Computed values

[a mean-field microkinetic model on rev-vdW-DF2 (worse than guessing on published processes)] thermal atomic layer deposition of ruthenium on Ru(0001) with RuCp(CO)2Me as the precursor and N₂O as the co-reactant, doses: 10 Pa for 2 s then 100 Pa for 10 s, with 5 s purges (remark: this model missed its lab check; the model has no sink for the precursor's carbon, so any that stays limits growth; no growth of Ru, with solid C favoured; that may be false, as this functional puts deposition too far uphill; the cycles swing, perhaps falsely, and their mean is taken): net areal density of Ru atoms added per cycle at 300 °C = 0.11 atoms/nm²